1. trigonal Ca2SF2(11-20) surface in P-3m1, no. 164, 9.7 Å film: GGA-PBEsol calculated band gap 3.11 eV
2. tetragonal SnSe (stannous selenide) in I4/m, no. 87: GGA-PBEsol calculated largest gap near EF 0.627 eV, calculated energy separation between the highest filled and lowest empty states 0.627 eV; vs experimental value: SnSe (B29, Pnma): band gap = 0.88 eV
3. cubic vanadium manganese arsenide (VMn2As) in Fm-3m, no. 225, Ge incorporated on the As sublattice, 1 in 8: HSE substitutional energy 0.21 eV
4. orthorhombic Ti-Mo compound TiMo(010) surface in Pmmn, no. 59, 11.0 Å film: GGA-PBEsol density of states N(E) averaged over approximately EF ± 0.2 eV 1.253 states/eV per atom
5. hexagonal Mg2Si (dimagnesium silicide) in P-62m, no. 189, (10-10) surface, 12.2 Å film: GGA-PBEsol vacuum work function 3.66 eV
6. Ti5Ru in P63/mmc, (10-10) surface, 14.1 Å film: HSE calculated band gap 0.00 eV
7. orthorhombic Sc-Zn compound Sc2Zn(100) surface in Pnma, no. 62, 12.3 Å film: HSE vacuum work function 2.98 eV
8. TiSi2C3 in Cm, Al substituting for Si (site 1 of 4), 1 in 16: r²SCAN calculated largest gap near EF 1.325 eV, calculated energy separation between the highest filled and lowest empty states 0.265 eV